## Hf2ZrSe6 (C2/m, #12), nanosheet, 1 layer
PBE0@PBE results
electron affinity: 4.31 eV

## GeBi4Te7 (P-3m1, #164), neutral native Ge interstitial (Ge_i), 36-atom cell
DFT-LDA results
net spin moment of the cell: 0.001 μB
largest spin moment on one atom: 0.000 μB

## Zn3CS (R32, #155), neutral vacancy on the S sublattice (V_S), 30-atom cell
DFT (PBE) results
mean outward shift of the defect site's first shell of neighbours: -0.293 Å
largest shift of a host atom: 0.328 Å

## ordered Sn0.5Si0.5C (P63mc, #186)
DFT (PBE) results
energy of formation: 0.40 eV/atom

## aluminium nitride (AlN) (Fm-3m, #225), (110) slab, 7.2 Å film
PBE+D3(BJ) results
ionization energy: 4.43 eV
measured: AlN (P63mc): ionisation energy = 9.5 eV (air-exposed epitaxial film, unchanged after sputter and anneal, synchrotron ARUPS)

## 2H-SnS2 (P-3m1)
DFT-LDA results
theoretical smallest direct gap: 1.572 eV
measured: smallest direct gap = 2.88 eV (CdI2 type, single crystal, forbidden direct transitions, optical absorption)

## nickel aluminum oxide (NiAl2O4) (Fd-3m, #227), Sb-on-Ni substitution (Sb_Ni), 1 in 4
DFT (PBEsol) results
mean distance from the doped site to its 4 nearest neighbours: 2.099 Å
change in volume per atom: 4.838 %

## ordered K2AgSb0.5As0.5 (Amm2, #38)
DFT (PBE) results
longitudinal speed of sound in a polycrystal: 2.929 km/s
transverse speed of sound in a polycrystal: 1.599 km/s
elastic Debye temperature: 165.3 K

## (010)-oriented Y2Sc3N5 surface (Immm, #71), 7.0 Å film
r2SCAN meta-GGA results
ionization energy: 3.42 eV

## Hf2Zr4CN5 (C2/m, #12)
SCAN results
density of states within about 0.4 eV of the Fermi level: 0.286 states/eV per atom

## wurtzite HgSe (P63mc), (11-20) surface, 8.7 Å film
HSE06 hybrid DFT results
theoretical smallest direct gap: 1.467 eV
measured: bulk HgSe (F-43m): band gap = 0.0 eV (zero-gap material)

## Hf2CN (P-1, #2), B-on-C substitution (B_C), 1 in 8
MACE-MPA-0 (machine-learned potential) results
substitution energy: 1.28 eV

## TaPt3S2Se6 (Pm, #6)
PBE+D3(BJ) results
density of states within about 0.4 eV of the Fermi level: 0.261 states/eV per atom

## Ge2Si3 (C2/m), (001) surface, 16.1 Å film, hydrogen-capped
DFT-LDA results
electron affinity: 3.97 eV

## rock-salt zinc(II) oxide (Fm-3m, #225)
DFT (PBE) results
density: 6.619 g/cm³
mean distance to the nearest neighbour: 2.169 Å
mean distance from Zn to its 6 nearest neighbours: 2.169 Å
measured: density = 6.91 g/cm³ (rock salt)

## Li3Ga2AlSO5 (P1, #1)
WC results
hole mass (harmonic mean over directions): 1.039 m_e
energy of mixing from Li3Ga2AlO6 and Li3Ga2AlS6 in the C2/m structure: 99.01 meV/atom

## ordered W0.5Mo0.5STe (P3m1, #156), Br-on-S substitution (Br_S) (next to 3 Mo), 1 in 8
r²SCAN+rVV10 results
remark: doubtful: it includes the strain energy of another functional's geometry
substitution energy: 1.02 eV

## La4P3N (Pm-3m, #221)
PET-OMAD-S (machine-learned potential) results
bulk modulus: 86 GPa

## (010)-oriented GeSi2N4 surface (P21/m, #11), 7.4 Å film
PBE0@PBE results
ionization energy: 7.10 eV

## tantalum(V) oxide (Ta2O5) (Cmmm, #65), (010) slab, 13.0 Å film
DFT (PBE) results
ionization energy: 5.58 eV

## Al3P2As (Imm2, #44)
HSE06@PBE results
theoretical band gap: 2.15 eV

## (010)-oriented SiGe2N4 surface (P21/m, #11), 4.5 Å film
optB88-vdW results
remark: doubtful: it includes the strain energy of another functional's geometry
surface energy: 2.50 J/m2

## ZrTi2N3 (P-3m1), (10-10) surface, 5.3 Å film
DFT (PBEsol) results
work function: 4.10 eV

## titanium(II) sulfide (TiS) (P-6m2, #187), Hf-on-Ti substitution (Hf_Ti), 1 in 18
vdW-DF-cx results
remark: doubtful: it includes the strain energy of another functional's geometry
substitution energy: 0.09 eV

## Sb3GaSeS3Te2 (Cm, #8)
vdW-DF-C09 results
energy of mixing from Sb3GaSe4Te2 and Sb3GaS4Te2 in the Cm structure: 12.80 meV/atom

## thorium oxide sulfide (ThOS) (P4/nmm, #129), (100) slab, 3.9 Å film
TPSS results
electron affinity: 3.09 eV

## TiTaSi4 (Amm2, #38), neutral antisite Ta on the Ti sublattice (Ta_Ti), 30-atom cell
DFT (PBEsol) results
density of states within about 0.4 eV of the Fermi level: 0.428 states/eV per atom

## zirconium disilicide (ZrSi2) (Cmcm, #63), (110) slab, 3.6 Å film
DFT (PBEsol) results
work function: 3.15 eV
measured: ZrSi2 (Cmcm): work function = 4.1 eV

## Ba2Si (Fm-3m), (111) surface, 4.6 Å film
HSE06 hybrid DFT results
electron affinity: 1.81 eV

## (010)-oriented ordered Mg0.25Zn0.75O surface (Amm2, #38), 7.9 Å film
DFT (PBE) results
surface energy: 2.53 J/m2

## (11-20)-oriented Al2NP surface (P3m1, #156), 7.0 Å film
DFT-LDA results
electron affinity: 3.83 eV

## WTe2CrO12 (Pmm2, #25)
DFT (PBE) results
remark: doubtful
theoretical band gap: 0.00 eV